{"compound": "TaB on top of InP(110)", "method": "r²SCAN", "specific interfacial energy [J/m^2]": 1.89}
{"compound": "Co2FeSi(100)/PdSb2(100) interface", "method": "r2SCAN+rVV10", "interface separation energy [J/m^2]": 2.72, "shortest distance across the interface [Å]": 2.51, "work function of Co2FeSi minus that of PdSb2 [eV]": -0.34}
{"compound": "junction between AlAs0.3125P0.6875 and GaAs0.8125Sb0.1875 grown on GaAs(001)", "method": "HSE06 + SOC", "E_c(GaAs0.8125Sb0.1875) - E_c(AlAs0.3125P0.6875) [eV]": 0.227, "E_v(AlAs0.3125P0.6875) - E_v(GaAs0.8125Sb0.1875) [eV]": -1.118, "computed bandgap of AlAs0.3125P0.6875 [eV]": 1.880, "computed bandgap of GaAs0.8125Sb0.1875 [eV]": 0.989}
{"compound": "hexagonal GaN(10-10)/KCuO2(110) interface", "method": "r2SCAN+rVV10", "interface separation energy [J/m^2]": 1.00, "shortest distance across the interface [Å]": 2.01, "interface dipole [eV]": 3.02}